Computed values

crystal & space group & system & method & remark & result \\
\hline
Mo(CO)6/wz-ZnO(10-10), hydroxylated (terminal OH: 3.0 nm⁻², bridging OH: 3.0 nm⁻², H2O: 3.0 nm⁻²) & - & 0.75 intact molecules per nm² & HSE06-D3//r2SCAN+rVV10 & not checked against measurements & E_ads (negative for stable adsorption) -0.58 eV \\
the reaction Ni(CH2CHCH2)(Cp)* → Ni(cyclo[CCHCHCHCH])(CH2CHCH2)* + H* on Al/Ni-terminated NiAl(110) precovered with 12.8 Al per nm² & - & 0.94 nm² cell & RPBE//rev-vdW-DF2 & the surface itself rearranges; an adsorbed state may be short-lived & E_TS − E(separately adsorbed products) 1.70 eV \\
ZnInGaO4 & R3m & P on Zn's site, ordered model, charge +3 & PBEsol & its small supercell probably lowers the symmetry & d(P–O) for the 3 closest O atoms 1.57 Å; longitudinal force constant Φ_L(P–O) for the 3 O atoms nearest to P 25.3 eV/Å²; 4th shortest P–O interatomic distance 1.60 Å; k_stretch(P–O) for the 4th nearest O 19.4 eV/Å²; 5th shortest P–O interatomic distance 2.73 Å; k_stretch(P–O) for the 5th nearest O -1.7 eV/Å² \\
a free-standing (001) film of 6 cation layers cut from monoclinic (P21/c) HfO2 & - & 2×1 cell, bare, doped with 2 La for Hf and 1 O vacancy per 53 Å² cell, dopants in the second cation layer & r2SCAN+rVV10 & not checked against measurements; the k-mesh can miss a band edge & dopant-side surface ionization potential 6.31 eV; far-side ionization potential (IP) 7.41 eV; electron affinity (E_vac − E_C), near-dopant face 2.73 eV; depth of the conduction band minimum below the vacuum level of the far face 3.82 eV; calculated E_gap (counting any surface states) 3.59 eV \\
gas-phase reaction BH2OH → BHOH + H & - & - & ωB97M-V//PBE0-D3(BJ) in PySCF & not checked against measurements & ΔH_rxn at 298 K 438.2 kJ mol⁻¹ \\
OH⁻-mediated Si–O bond breaking with N(CH3)4⁺ participation in the SiO2 model compound Si(OH)2F-OSiH3 in water & - & reactants plus 3 explicit H2O, preformed etchant complex conc. 1 M, associative mechanism & ωB97M-V/SMD//B3LYP-D4 & this method missed its lab check; the change with temperature is unreliable & Gibbs energy of activation at 80 °C taken as the largest increase from the reactants or any preceding minimum 54.5 kJ mol⁻¹; log10 of the Eyring rate constant per bond (s⁻¹) at 80 °C and 1 M preassociated etchant 4.8 \\
α-cristobalite SiO2(101) surface with 4.9 single silanol groups per nm² & - & band of the antisymmetric N-H stretch of NH2 bonded to Hf (one mode per cell) at the reacting site after the step O-HfCl3* + NH3 → O-HfCl2(NH2)* + HCl (earlier: HfCl4 binds at O-H and loses Cl as HCl), A_cell = 1.6 nm² & PBEsol & the product may have lower forms & mean bond length ⟨r⟩ of the stretching bonds 1.025 Å \\
gaseous Fe(nacnac)2 & - & nacnac: N,N'-dimethyl-2,4-pentanediiminato & PBE0-D3(BJ) & a ground state's spin is unsure & dipole moment μ 0.00 D; HOMO energy level -4.68 eV; calculated frontier orbital energy gap 4.29 eV; zero-point energy (ZPE) 1015.7 kJ mol⁻¹; standard entropy S° at 298 K 672 J/(mol K); ω of the strongest IR band (harmonic) 1540 cm^-1 \\
H-loss step CH2CCHC* → CH2CCC* + H* on the ScSi(010) slab (Sc/Si-terminated, bulk cell edges c < a < b) & - & - & r2SCAN+rVV10//rev-vdW-DF2 & the same calculation in rev-vdW-DF2 missed its lab check & transition-state energy relative to the adsorbed reactant 1.17 eV \\
bare Rh(111) & - & Al atom (bonded to O and 2 C, and to 2 Rh of the surface) of intact adsorbed AlMe2(OiPr), coverage 1.01 per nm² & r2SCAN+rVV10 & partly dissociated, with a bond stretched by over 18%; at best metastable, as a reacted form is lower & r(Al-O) 1.78 Å; shortest Al–C bond length 1.95 Å; largest bonded Al–C distance 2.33 Å; Al(adsorbate)-Rh(surface) bond distance 2.50 Å; z coordinate relative to the highest non-hydrogen atom of the slab without adsorbate 2.1 Å \\
Si3N4(0001) (β phase, NH2: 6.0 nm⁻², NH: 6.0 nm⁻²) & - & N atom (in C4H12NSi; bonded to H, C and Si; accepting an H bond from N) of the adsorbed product of the step N-H* + SiH2(NHtBu)2 → N-SiH2(NHtBu)* + tBuNH2, adsorbed at a surface density of 0.67 × 10¹⁴ per cm² & HSE06 ΔSCF on r2SCAN+rVV10 geometries & its lab check passed, but had no case like this; the product may have lower forms & N 1s binding energy (referenced to the vacuum level of the adsorbate-free surface, calibrated to one measured line) 402.43 eV; nitrogen 1s core-electron binding energy shift (ΔCEBE) from the same level in the substrate 1.99 eV \\
baddeleyite (ZrO2) & - & missing oxygen atom complexed with a silicon-on-zirconium substitution, charge +2, on the O site with 4 Zr at 2.15 to 2.27 Å and the O site with 3 Zr at 2.05 to 2.16 Å, atom: O with 1 Si at 1.70 Å and 2 Zr at 2.17 to 2.69 Å, part of the defect & r2SCAN & - & ground-state Bader charge of O -1.53 e \\
bare C54-TiSi2(001) & - & reaction Hf(NMe2)4 → C8H23HfN4* + H* (by C-H scission; Hf(NMe2)4 = tetrakis(dimethylamido)hafnium) at a full inhibitor layer of butanal (bound by butanal → C4H7O* + H*; 3.8 per nm²), less one molecule per cell,, 1.57 nm² cell & rev-vdW-DF2//r2SCAN+rVV10 & not checked against measurements; a product has no bond to the surface, and might desorb; the inhibitors move aside, over an unknown barrier; the slab has a lower form & reaction energy to the adsorbed products, relative to the separated reactants 0.19 eV \\
atomic Cl adsorbed on GaAs(100)-(2×2), ending in As dimers with one H each & - & adsorbate surface density 0.78 × 10¹⁸ m⁻² & r2SCAN+rVV10 & a bond of the surface opens & net Bader charge of the adsorbate -0.65 e; adsorption-induced vacuum level shift 0.23 eV; modulus of the adsorbate's Hirshfeld-projected spin magnetic moment 0.04 μ_B \\
the aqueous cleavage of the Si-C bond of Si(OH)3-CH2OH (a cluster model of a low-k film, as made or after a plasma) by HF2⁻ & - & 3 further explicit waters, etchant at 1 mol/L, associative path & DLPNO-CCSD(T)/CBS//B3LYP-D4 plus ωB97M-V/SMD solvation & this method missed its lab check; the change with temperature is unreliable; B3LYP-D4 and ωB97M-V disagree, so the saddle may be misplaced & common logarithm of the transition-state theory (TST) rate per bond per second in 1 molar etchant at 80 °C -8.6 \\
dissociation of SiHCl2* into SiHCl* and Cl* on the Si-terminated HfSi(210) surface (lattice parameters b < c < a) & - & - & optB88-vdW//rev-vdW-DF2 & the same calculation in rev-vdW-DF2 missed its lab check & transition-state energy relative to the adsorbed reactant 0.10 eV \\
beta-SiC & - & calcium-on-silicon substitution, 1 × 10^20 defects per cm^3, each with charge +1 and 3 unpaired electrons, no phonon scattering by free carriers & r2SCAN + T-matrix and Boltzmann transport & this method missed its lab check on dopants that give free carriers; the defect's scattering is probably a little low; leaves out scattering by the defect's spin or reorientation; may not be converged in the phonon mesh & LTC at 300 K with the defect modelled solely by changes in interatomic force constants 166 W m⁻¹ K⁻¹ \\
gas-phase reaction ZnH(NEtMe) → Zn + HNEtMe & - & - & ωB97M-V//PBE0-D3(BJ) & not checked against measurements & heat of reaction at 298 K (ΔH, negative if exothermic) -2.6 kJ mol⁻¹; ΔG (298 K, 1 bar) -36 kJ mol⁻¹; ΔG (500 K, 1 bar) -60 kJ mol⁻¹; ΔG (700 K, 1 bar) -82 kJ mol⁻¹ \\
interstitial C at the Σ3 (112)[1-10] symmetric tilt grain boundary in L12 Al3Sc & - & solute coverage 0.61 atoms/nm² & LAK + Landauer transport & the same calculation in r2SCAN missed its lab check on pure metals' clean boundaries; may not be converged & change in specific resistance relative to the clean grain boundary 0.1 fΩ m²; AR 1.87 fΩ m²; electron reflection coefficient R (mean) 51.2 %; Landauer conductance per unit area 0.2738 ×10¹⁵ S/m² \\
gas-phase reaction SiH2Cl2 → SiHCl + HCl & - & - & transition-state theory on ωB97M-V//PBE0-D3(BJ) with Lindemann falloff & this method missed its lab check on main-group rates & log10 k(T, p) in s⁻¹ for T = 300 °C, p = 100 Pa, bath gas N2 -13.3 \\
amorphous Al2O3 with 7.2×10¹⁴ OH/cm² & - & MoCl5 adsorbed on a full inhibitor layer of bis(dimethylamino)dimethylsilane (bound by SiMe2(NMe2)2 + H* → SiC4H12N* + C2H7N; 1.8 per nm²), lateral cell area 1.11 nm², under 10 Pa of gas & transition-state theory on rev-vdW-DF2//r2SCAN+rVV10 & not checked against measurements; it binds more strongly between the inhibitors; one patch of a glass that a learned potential made; the slab has a lower form; with estimated vibrations & log10 of the equilibrium site occupancy (fraction of sites) by the intact molecule at 400 °C, neglecting reactions -8.9 \\
bare RuAl(110) & - & surface Ru atom (bonded to H, 6 Al and 4 Ru, and to C of the adsorbate; 0.1 Å above the adsorbate-free surface's top heavy atom) beside intact adsorbed HCHO, coverage 1.00 per nm² & r2SCAN on r2SCAN+rVV10 geometries & - & Bader charge on Ru in the ground state -1.50 e; Bader charge on core-ionised Ru, counting the hole's positive charge -1.41 e \\
indium zinc oxide (amorphous, 1 In per 1 Zn) & - & In atom (bonded to 5 O; to 4 O without the defect; 2.63 Å from the defect) at interstitial H (charge -1; as a hydroxyl; nearest metals In at 2.6 Å, In at 2.7 Å, In at 2.7 Å, Zn at 2.9 Å and Zn at 3.1 Å) & r2SCAN & such values missed their lab check, which had only other elements; a learned potential made the glass; metals trap two of the electrons, and in HSE06 such forms are almost never as stable as charge +1; includes a lasting rearrangement of the glass & ¹¹⁵In quadrupolar coupling constant C_Q -287 MHz; quadrupolar asymmetry parameter η_Q 0.67 \\
Co(CO)3(NO) on a clean silicon (100) surface, p(2×2) reconstruction with asymmetric (buckled) dimers & - & 0.85 intact molecules per nm² & r2SCAN+rVV10 & - & largest Co-C bond length change upon adsorption 0.151 Å \\
gas-phase reaction Ge(iPr-amd)2 + H2O → Ge(OH)(iPr-amd) + HiPr-amd & - & iPr-amd: N,N'-diisopropylacetamidinato & ωB97M-V//PBE0-D3(BJ) & not checked against measurements; the reactants first form a complex; the barrier from the reactants' complex may be much higher & apparent enthalpy barrier of the single step at 298 K, relative to infinitely separated reactants -2.1 kJ mol⁻¹; one-step free-energy barrier at T = 298 K and p = 1 bar, measured from the isolated reactants 45 kJ mol⁻¹; one-step free-energy barrier at T = 500 K and p = 1 bar, measured from the isolated reactants 77 kJ mol⁻¹; one-step free-energy barrier at T = 700 K and p = 1 bar, measured from the isolated reactants 109 kJ mol⁻¹ \\
hcp Ru(0001) / 7.2 Cl atoms per nm² / CsCl-type RuAl(110) junction & - & bottom-up layer order, 15:8 surface-cell ratio, up to 2% applied strain, close-packed rows parallel & r2SCAN + Landauer transport & this method missed its lab check on sharp joins of pure metals; an idealized interface; it has moments that may be an artifact; a lower structure may exist & AR 2.70 fΩ m²; mean electron reflection probability for incidence from the lower Ru 82.2 %; average reflection probability of electrons arriving from the overlying RuAl 78.1 %; Landauer conductance per unit area 0.2969 ×10¹⁵ S/m² \\
ScAl & Pm-3m & aluminum self-interstitial & PBEsol + defect scattering theory & not checked against measurements; may not be converged with the cell's size; a host atom left its site as it relaxed; may depend on the cell's size; another form has nearly the same energy & residual resistivity per atomic percent in the dilute limit 23.0 μΩ cm per at.% \\
Ir(C2H4) adsorbed on Ir(111) already carrying 3.9 CO adsorbates per square nanometre & - & lateral cell area: 1.03 nm² & rev-vdW-DF2 & - & net Bader charge of the adsorbate 0.14 e; work function shift upon adsorption -0.58 eV; ω_max of the adsorbate (harmonic) 3105 cm^-1 \\
rupture of the Si–N linkage upon OH⁻ attack on Si(NH2)2(OH)–N(SiH3)2 (a molecular model of silicon nitride) in aqueous media & - & associative alternative to the lowest reaction path identified, at 1 M etchant with 3 more explicit waters & ωB97M-V/SMD//B3LYP-D4 & this method missed its lab check; ωB97M-V's Si-N barriers are far below those from measured etch rates & Gibbs energy of activation at 25 °C taken as the largest increase from the reactants or any preceding minimum 61.8 kJ mol⁻¹ \\
cleavage of the Sc–N bond by HCl in water for the Sc(OH)2(H2O)-NHSc(OH)2(H2O) cluster model of ScN & - & 1 M pre-complexed etchant, +3 explicit H2O, new metal-ligand bond forms first & r2SCAN-D4/SMD//B3LYP-D4 & this method missed its lab check; the metal has fewer neighbors than in many solids, so may react far more easily than its film; the metal may hold too few waters; ωB97M-V's barriers on metals are below measured ones; forms with a further bridge, which can be much lower, were left out & Gibbs energy of activation at 25 °C taken as the largest increase from the reactants or any preceding minimum 51.4 kJ mol⁻¹; log10 of the Eyring rate constant per bond (s⁻¹) at 25 °C and 1 M preassociated etchant 3.8 \\
vacancy-compensated Be-doped ZrO2 (monoclinic, P21/c) with 9.38% Be on cation sites and 4.69% vacancies on O sites & - & σ = 0, single SQS configuration, Zr29Be3O61 & r2SCAN & not checked against measurements; a more distorted form of the stress-free polar phase is lower & energy difference from the polar Pca2_1 phase, E − E(Pca2_1) -65.7 meV per formula unit \\
the gas-phase ion-pair formation e⁻ + Nb(NtBu)F → NbF⁻ + NtBu⁺ (rearranged) + e⁻ & - & - & ωB97M-V//ωB97X-D3(BJ) & not checked against measurements; a ground state's spin is unsure & thermochemical threshold at 0 K 10.30 eV \\